Simulation summary

compound & symmetry & case & functional & remark & result \\
\hline
copper thiogallate (CuGaS2) & P3m1 & -1% equibiaxial strain in (0001) & DFT (PBEsol) & doubtful & density of states N(E) averaged over approximately EF ± 0.2 eV 0.095 states/eV per atom; half-trace of the in-plane stress tensor (compression negative) -1.586 GPa \\
LaYAl2O6 (lanthanum yttrium aluminum oxide) & Imm2 & - & HSE06@PBE & - & computed E_gap 6.1 eV \\
Ba2ZrTiO6 (barium zirconium titanium oxide) & P4mm & +1% equibiaxial strain in (001) & PET-OMAD-S (machine-learned potential) & - & E(ε) − E(0) 2.619 meV per atom; half-trace of the in-plane stress tensor (compression negative) 3.034 GPa \\
TaIrO4 (tantalum iridium oxide) & P2_1/c & at 5 GPa & HSE06@PBE & - & computed E_gap 1.7 eV \\
Ga4Al2N5P & P3m1 & - & MACE-MPA-0 (machine-learned potential) & - & frequency of the lowest Γ-point optical mode (negative values denote imaginary frequencies) 63.82 cm-1 \\
CsW2C6 (cesium tungsten carbide) & Fd-3m & - & DFT (PBE) & - & volume per atom 21 Å^3/atom \\
Hf2S3Se & P3m1 & -1.5% equibiaxial strain in (0001) & PBE+D3(BJ) & - & perpendicular strain ε⊥ along the (0001) normal 0.564 % \\
KLaZrTiO6 & F-43m & - & DFT (PBEsol) & - & me* 0.58 m₀ \\